Computed values

PET-OMat-S (machine-learned potential) run on Mn7Si in Fm-3m finished: formation energy = -0.15 eV/atom
PBEsol run on Fe4CoRh in F-43m finished: formation energy = 0.12 eV/atom
r2SCAN run on SiGa in I-4m2 finished: formation energy = 0.36 eV/atom
OFR2 run on V2Mo5 in C2/m finished: formation energy = -0.11 eV/atom
optPBE-vdW run on C13H9BrN2O2S in P2_1/c (remark: doubtful: it includes the strain energy of another functional's geometry) finished: formation energy = -0.12 eV/atom
r2SCAN run on MgZn2O3 in I-4m2 (remark: doubtful: it includes the strain energy of another functional's geometry) finished: formation energy = -2.07 eV/atom
SevenNet-l3i5 (machine-learned potential) run on Ca2MgZnN in P4/mmm finished: formation energy = -0.49 eV/atom
MS-PBEl run on In3AsSb2 in P-3m1, ordered P3m1 structure with 33% unlike-atom pairs (remark: doubtful: it includes the strain energy of another functional's geometry) finished: formation energy = -0.01 eV/atom
r2SCAN run on HgZn3STe3 in R3m finished: formation energy = -0.49 eV/atom
HSE06+D3(BJ) run on C12H8AgN5Se3 in C2 (remark: doubtful: it includes the strain energy of another functional's geometry) finished: formation energy = 0.20 eV/atom
LDA run on pyrochlore bismuth tin oxide in Fd-3m (remark: doubtful: it includes the strain energy of another functional's geometry) finished: formation energy = -1.80 eV/atom
LDA run on TiGeO4 in I-4 finished: formation energy = -2.58 eV/atom
r2SCAN run on LuCuSb2 in P4/nmm finished: formation energy = -0.57 eV/atom
SCAN+rVV10 run on SnSi3 in P-4m2 finished: formation energy = 0.14 eV/atom
r2SCAN run on Ti3Al (trititanium aluminide) in P6_3/mmc finished: formation energy = -0.31 eV/atom [measured: formation enthalpy -101.2 kJ/mol, or -0.26222 eV/atom (from fcc Al and alpha-Ti)]
AM05 run on Mn2FeAl in Fm-3m (remark: not the ground state) finished: formation energy = -0.05 eV/atom
HSE06 run on Sc2OsAg in P4/mmm (remark: doubtful: it includes the strain energy of another functional's geometry) finished: formation energy = -0.52 eV/atom
HSE06 run on Fe3Pd4 in R3 (remark: doubtful: it includes the strain energy of another functional's geometry) finished: formation energy = -0.31 eV/atom
r2SCAN run on W2MoS2Se4 in P3m1 (remark: doubtful: it includes the strain energy of another functional's geometry) finished: formation energy = -0.74 eV/atom
PBEsol run on Zr2SiGeO8 in I-4m2 finished: formation energy = -2.96 eV/atom
SevenNet-l3i5 (machine-learned potential) run on CdTaNO2 in P4mm finished: formation energy = -1.42 eV/atom
PBEsol run on LaGe in P63/mmc, started as wurtzite finished: formation energy = -0.22 eV/atom
N12 run on Ba2Al3GaSe8 in Pm finished: formation energy = -1.17 eV/atom
r2SCAN run on CdCu2O3 in Pmmn finished: formation energy = -0.88 eV/atom